{"compound": "interstitial O in amorphous In-Ga oxide (In:Ga = 1:2)", "system": "at a site where it rests at charge 0 as a peroxide ion, with O bonded to Ga at 2.00 Å, In at 2.27 Å, and O bonded to Ga at 1.91 Å, Ga at 2.02 Å, Fermi level at the conduction band minimum, against ½O2", "method": "HSE06 (relaxed in HSE06)", "remark": "a learned potential made the glass; not checked against measurements, and a related check on crystals missed; one site in one model", "E_form, charge state 0 [eV]": 1.32, "E_form, charge state -1 [eV]": 0.16, "E_form, charge state -2 [eV]": -1.12}